Simulation summary

DFT (r2SCAN) run on sodium metaaluminate [Cm, No. 8] finished: volume = 12 Å³ per atom
DFT (r2SCAN) run on TaRb3O4 [P213, No. 198] finished: net moment = 0.0 μB per atom
DFT (r2SCAN) run on TaSrRb2O3F3 [R3m, No. 160] finished: density = 5.24 g/cm³, energy above competing phases = 48 meV/atom, cohesive energy = 5.48 eV/atom
r2SCAN+rVV10 run on In2La5K2Te6 [P63mc, No. 186] finished: net moment = 0.0 μB per atom
r2SCAN+rVV10 run on HgAgI2(0 0 1) surface [P-1, No. 2] finished: surface energy = 0.2 J/m²
DFT (r2SCAN) run on Ba9Ni4Sn5O27 [Cm] finished: volume = 14 Å³ per atom
DFT (r2SCAN) run on ScAl3O6 [R-3] finished: density = 3.98 g/cm³, cohesive energy = 6.57 eV/atom
DFT (r2SCAN) run on LiHg10Zn6RuO18 [P1] (remark: the magnetic order is undecided) finished: largest atomic moment = 1.46 μB, magnetisation = 0.06 T, lead of parallel spins over the best other order = -1 meV per magnetic atom
DFT (r2SCAN) run on PbPd4(2 3 1) surface [I4/m, No. 87] finished: surface energy = 1.2 J/m²
DFT (r2SCAN) run on Cu2Pd5La [I4/mmm, No. 139] finished: volume = 16 Å³ per atom
DFT (r2SCAN) run on Ce12CsO24 [R-3, No. 148] finished: bulk modulus = 150 GPa
DFT (r2SCAN) run on molybdenum(VI) oxide [P6322, No. 182] finished: density = 4.07 g/cm³, energy above competing phases = 17 meV/atom, cohesive energy = 5.59 eV/atom [experiment: MoO3 (molybdite, Pnma): density = 4.72 g/cm³ (calculated from X-ray cell); MoO3 (orthorhombic, Pnma): cohesive energy = 2136 kJ/mol (atomization energy at 0 K)]